DFT results

## Sn$_{2}$S$_{2}$SeTe (space group Cm)
HSE06 results
calculated minimum vertical band gap: 0.639 eV